HfPd2Zn [Fm-3m] / r2SCAN meta-GGA / computed energy gap 0.00 eV
AuPF6 [Fm-3m] / HSE06 hybrid DFT / computed energy gap 3.43 eV
Ag3BiSe4 [I-42m] / HSE06 hybrid DFT / computed energy gap 0.00 eV
C<sub>9</sub>H<sub>6</sub>FNO<sub>2</sub> [P2<sub>1</sub>/c] / HSE06 hybrid DFT / computed energy gap 3.98 eV
CaCu<sub>2</sub>F<sub>9</sub> [P321] / HSE06 hybrid DFT / computed energy gap 0.82 eV
GaAl2Sb3 [Cc] / HSE06 hybrid DFT / computed energy gap 1.59 eV
Pr<sub>2</sub>Pd<sub>3</sub>Ge<sub>5</sub> [Ibam] / r2SCAN meta-GGA (remark: 4f levels left out) / computed energy gap 0.00 eV
LiLaZn<sub>2</sub>H<sub>8</sub> [P-3] / HSE06 hybrid DFT / computed energy gap 3.44 eV